Calculated properties

r2SCAN+U+rVV10 run on MnWO4(SeO3) (P-3) finished: formation energy = -1.63 eV per atom